Calculated properties

| Compound | Space group | Theory | Optical dielectric constant (real part, 633 nm) | Imaginary part of the dielectric constant at a wavelength of 633 nm |
|---|---|---|---|---|
| Ti5Fe4Ni | P4/mmm | r2SCAN | 6.1 | 25 |
| Sc4RuPt3 | I4/mmm | r2SCAN | -4.8 | 10 |
| BaSrGa2Al2 intermetallic | P4mm, No. 99 | r2SCAN | 7.7 | 31 |
| LaMgNiAl intermetallic | Cmc21, No. 36 | r2SCAN | 2.5 | 26 |
| HfCu2Ga2 intermetallic | I4/mmm, No. 139 | r2SCAN | 0.67 | 14 |
| TaNiIrZn intermetallic | F-43m, No. 216 | r2SCAN | 13 | 22 |
| Ba2AgGa4Al3 | P-4m2 | r2SCAN | 1.7 | 23 |
| iridium platinum zinc silicide (IrPtZn4Si2) | P-6m2, No. 187 | r2SCAN | 6.6 | 12 |
| CaCuSi | I41md | r2SCAN | -7.4 | 15 |
| ZrAgAu | Imm2 | r2SCAN | 4.4 | 24 |
| Hf2SiP3 | P-4m2, No. 115 | r2SCAN | 11 | 15 |
| Sr2PdZn3Sn4 intermetallic | P-4m2, No. 115 | r2SCAN | 2.1 | 16 |
| Pt2AuZn4 intermetallic | Cmmm, No. 65 | r2SCAN | -7.9 | 14 |
| Y4Ir2Au intermetallic | R-3m, No. 166 | r2SCAN | -0.28 | 17 |
| Ti6V7 | R-3m | r2SCAN | -1.8 | 35 |
| nickel gold telluride (Ni2AuTe3) | P-3m1, No. 164 | r2SCAN | -7.1 | 25 |